ωB97M-V/SMD//B3LYP-D4 run on NH2O⁻-induced Si–Si bond breaking in water at a SiF2-Si edge position of the H-passivated Si10 cage mimicking Si(100), 3 extra explicit H2O, [etchant] = 1 M, associative pathway (remark: this method missed its lab check) finished: electronic energy of the fifth transition state relative to the separated reactants (H transfer) = -111.0 kJ/mol, electronic energy of the product complex relative to the separated reactants = -220.9 kJ/mol